First-principles data

Ag₃PO₄ in #215 was studied in HSE06, where its calculated bandgap equals 1.42 eV.
RhMnNi₂Se₈ in #12 was studied in r2SCAN+rVV10 (remark: not the ground state), where its calculated bandgap equals 0.00 eV.
kappa-Al₂O₃ was studied in HSE06, where its calculated bandgap equals 7.03 eV. In experiments on Al2O3 (sapphire, R-3c), the band gap is 8.86 eV (perpendicular orientation).
Mn₂IrIn in #216 was studied in PBEsol, where its calculated bandgap equals 0.00 eV.